compound & space group & functional & remark & E$_{form}$ [eV atom⁻¹] \\
\hline
Si4GeSn3 & Cm & r²SCAN+rVV10 & - & 0.15 \\
rhombohedral VInC$_{2}$ & R3m, no. 160 & GGA-PBE & - & 0.61 \\
hexagonal ReVS2Se2 & P-6m2 & LDA & doubtful: it includes the strain energy of another functional's geometry & -0.64 \\
rhombohedral Pb$_{7}$S$_{6}$Se & R3m, no. 160 & SevenNet-l3i5 (machine-learned potential) & - & -0.40 \\